At the r2SCAN level, BaAg4In6 [P-6m2] shows a mean net atomic charge of Ba from Bader analysis of 1.27 e, a mean net atomic charge of Ag from Bader analysis of -0.49 e and a mean net atomic charge of In from Bader analysis of 0.12 e.